Computed values

## BaGeTeO6 (space group P312)
r2SCAN meta-GGA results
net magnetic moment: 0.00 μB/atom

## ZnGeSbP (space group Pna2_1)
r2SCAN+rVV10 results
net magnetic moment: 0.00 μB/atom

## Al4Sc3Y2Ca3 (space group P4/mmm)
r2SCAN meta-GGA results
net magnetic moment: 0.06 μB/atom

## ZnRu2Te (space group Fm-3m)
r2SCAN meta-GGA results
net magnetic moment: 0.00 μB/atom